First-principles data

intermetallic Zr<sub>5</sub>ZnSn<sub>3</sub> (P6<sub>3</sub>/mcm, no. 193) | r2SCAN meta-GGA | mean Zr Bader volume: 16.9 Å^3 | mean Zn Bader volume: 19.4 Å^3 | mean Sn Bader volume: 29.3 Å^3
ordered Cs<sub>0.5</sub>K<sub>0.5</sub>CaBi (P4mm, no. 99) | r2SCAN+rVV10 | mean Cs Bader volume: 44.9 Å^3 | mean K Bader volume: 28.4 Å^3 | mean Ca Bader volume: 17.3 Å^3 | mean Bi Bader volume: 72.6 Å^3
lanthanum iron aluminum silicide (La<sub>3</sub>FeAl<sub>3</sub>Si<sub>2</sub>) (P-62m, no. 189) | r2SCAN meta-GGA | mean La Bader volume: 22.4 Å^3 | mean Fe Bader volume: 21.5 Å^3 | mean Al Bader volume: 17.4 Å^3 | mean Si Bader volume: 28.7 Å^3
intermetallic Mg<sub>3</sub>CuAu<sub>12</sub> (P4/mmm, no. 123) | r2SCAN meta-GGA | mean Mg Bader volume: 5.6 Å^3 | mean Cu Bader volume: 11.7 Å^3 | mean Au Bader volume: 20.3 Å^3
Eu2InNbO6 (P21/c) | r2SCAN meta-GGA | mean Eu Bader volume: 17.0 Å^3 | mean In Bader volume: 11.2 Å^3 | mean Nb Bader volume: 9.2 Å^3 | mean O Bader volume: 13.1 Å^3
K<sub>2</sub>H<sub>2</sub>Po (C2/c, no. 15) | r2SCAN+rVV10 | mean K Bader volume: 25.0 Å^3 | mean H Bader volume: 10.9 Å^3 | mean Po Bader volume: 70.8 Å^3
La3Co2In3 (C2/m) | r2SCAN meta-GGA | mean La Bader volume: 24.3 Å^3 | mean Co Bader volume: 17.7 Å^3 | mean In Bader volume: 28.9 Å^3
cerium copper selenide (CeCuSe<sub>2</sub>) (P2<sub>1</sub>/c, no. 14) | r2SCAN meta-GGA | mean Ce Bader volume: 20.6 Å^3 | mean Cu Bader volume: 14.2 Å^3 | mean Se Bader volume: 28.3 Å^3
tantalum niobium tungsten telluride (TaNb<sub>2</sub>WTe<sub>8</sub>) (Imm2, no. 44) | r2SCAN+rVV10 | mean Ta Bader volume: 15.9 Å^3 | mean Nb Bader volume: 15.8 Å^3 | mean W Bader volume: 17.6 Å^3 | mean Te Bader volume: 32.4 Å^3
intermetallic ZrRh<sub>6</sub>Ga<sub>5</sub> (Cmmm, no. 65) | r2SCAN meta-GGA | mean Zr Bader volume: 11.8 Å^3 | mean Rh Bader volume: 16.9 Å^3 | mean Ga Bader volume: 11.5 Å^3
intermetallic Fe<sub>3</sub>Ni<sub>6</sub>Ga (P2<sub>1</sub>/m, no. 11) | r2SCAN meta-GGA | mean Fe Bader volume: 10.6 Å^3 | mean Ni Bader volume: 11.5 Å^3 | mean Ga Bader volume: 11.5 Å^3
barium platinum arsenide (BaPtAs<sub>2</sub>) (Cmcm, no. 63) | r2SCAN meta-GGA | mean Ba Bader volume: 25.4 Å^3 | mean Pt Bader volume: 22.6 Å^3 | mean As Bader volume: 23.0 Å^3
FeC<sub>4</sub>O<sub>4</sub>Br<sub>2</sub> (C2, no. 5) | r2SCAN+U+rVV10 | mean Fe Bader volume: 8.5 Å^3 | mean C Bader volume: 9.2 Å^3 | mean O Bader volume: 19.3 Å^3 | mean Br Bader volume: 37.9 Å^3
C<sub>3</sub>H<sub>6</sub>P<sub>2</sub>O<sub>3</sub> (Pmn2<sub>1</sub>, no. 31) | r2SCAN+rVV10 | mean C Bader volume: 9.5 Å^3 | mean H Bader volume: 6.3 Å^3 | mean P Bader volume: 17.6 Å^3 | mean O Bader volume: 14.9 Å^3
C<sub>13</sub>H<sub>11</sub>N<sub>3</sub>O<sub>3</sub>S (C2, no. 5) | r2SCAN+rVV10 | mean C Bader volume: 9.0 Å^3 | mean H Bader volume: 6.0 Å^3 | mean O Bader volume: 15.1 Å^3 | mean N Bader volume: 14.0 Å^3 | mean S Bader volume: 25.5 Å^3
NaTi5Se8 (C2/m) | r2SCAN meta-GGA | mean Na Bader volume: 11.9 Å^3 | mean Ti Bader volume: 10.3 Å^3 | mean Se Bader volume: 29.6 Å^3
Na2TiSnF8 (Cmmm) | r2SCAN meta-GGA | mean Na Bader volume: 8.4 Å^3 | mean Ti Bader volume: 6.5 Å^3 | mean Sn Bader volume: 21.2 Å^3 | mean F Bader volume: 16.7 Å^3
C13H18O6 (C2) | r2SCAN+rVV10 | mean C Bader volume: 8.2 Å^3 | mean H Bader volume: 6.3 Å^3 | mean O Bader volume: 15.3 Å^3
C<sub>9</sub>H<sub>11</sub>N<sub>3</sub>S<sub>2</sub> (P-1, no. 2) | r2SCAN+rVV10 | mean C Bader volume: 9.9 Å^3 | mean H Bader volume: 5.9 Å^3 | mean N Bader volume: 14.5 Å^3 | mean S Bader volume: 26.3 Å^3
C<sub>16</sub>H<sub>14</sub>BaO<sub>8</sub> (C2/c, no. 15) | r2SCAN+rVV10 | mean Ba Bader volume: 25.7 Å^3 | mean H Bader volume: 4.9 Å^3 | mean C Bader volume: 9.8 Å^3 | mean O Bader volume: 17.8 Å^3
C12H9EuN2O8 (Cc) | r2SCAN+rVV10 | mean N Bader volume: 12.4 Å^3 | mean H Bader volume: 4.0 Å^3 | mean Eu Bader volume: 15.0 Å^3 | mean C Bader volume: 8.7 Å^3 | mean O Bader volume: 17.1 Å^3
Y2AgZn4Ga3 (P-4m2) | r2SCAN meta-GGA | mean Y Bader volume: 16.8 Å^3 | mean Ag Bader volume: 21.1 Å^3 | mean Zn Bader volume: 17.1 Å^3 | mean Ga Bader volume: 19.9 Å^3
intermetallic TiPd<sub>14</sub>Ag (P4/mmm, no. 123) | r2SCAN meta-GGA | mean Ti Bader volume: 9.5 Å^3 | mean Pd Bader volume: 15.5 Å^3 | mean Ag Bader volume: 14.5 Å^3
SrIn<sub>2</sub>Si<sub>2</sub>O<sub>8</sub> (P2<sub>1</sub>/c, no. 14) | r2SCAN meta-GGA | mean Sr Bader volume: 17.8 Å^3 | mean In Bader volume: 13.9 Å^3 | mean Si Bader volume: 2.8 Å^3 | mean O Bader volume: 17.6 Å^3
scandium chromium gallium carbide (Sc<sub>4</sub>Cr<sub>2</sub>Ga<sub>3</sub>C<sub>3</sub>) (C2/c, no. 15) | r2SCAN meta-GGA | mean Sc Bader volume: 10.4 Å^3 | mean Cr Bader volume: 10.8 Å^3 | mean Ga Bader volume: 22.7 Å^3 | mean C Bader volume: 13.9 Å^3
CrAm2O4 (I4/mmm) | r2SCAN+U | mean Cr Bader volume: 7.1 Å^3 | mean Am Bader volume: 18.3 Å^3 | mean O Bader volume: 11.7 Å^3
intermetallic SrLa<sub>2</sub>Pd<sub>9</sub> (R-3m, no. 166) | r2SCAN meta-GGA | mean Sr Bader volume: 17.9 Å^3 | mean La Bader volume: 20.8 Å^3 | mean Pd Bader volume: 19.1 Å^3
Mn<sub>3</sub>Sb<sub>2</sub>O<sub>4</sub>I<sub>4</sub> (Cmce, no. 64) | r2SCAN+U+rVV10 | mean Mn Bader volume: 12.6 Å^3 | mean Sb Bader volume: 23.9 Å^3 | mean O Bader volume: 15.0 Å^3 | mean I Bader volume: 46.3 Å^3
barium thorium sulfide (Ba<sub>3</sub>ThS<sub>7</sub>) (Imm2, no. 44) | r2SCAN+rVV10 | mean Ba Bader volume: 26.4 Å^3 | mean Th Bader volume: 20.0 Å^3 | mean S Bader volume: 29.8 Å^3
Zr5Zn (Cmmm) | r2SCAN meta-GGA | mean Zr Bader volume: 21.2 Å^3 | mean Zn Bader volume: 23.0 Å^3
Ba8Bi3SbBr4 (R-3m) | r2SCAN+rVV10 | mean Ba Bader volume: 31.6 Å^3 | mean Bi Bader volume: 61.0 Å^3 | mean Sb Bader volume: 59.4 Å^3 | mean Br Bader volume: 44.8 Å^3
sodium thallium cadmium bromide (NaTlCd<sub>2</sub>Br<sub>6</sub>) (C2/c, no. 15) | r2SCAN+rVV10 | mean Na Bader volume: 9.7 Å^3 | mean Tl Bader volume: 32.4 Å^3 | mean Cd Bader volume: 21.5 Å^3 | mean Br Bader volume: 42.3 Å^3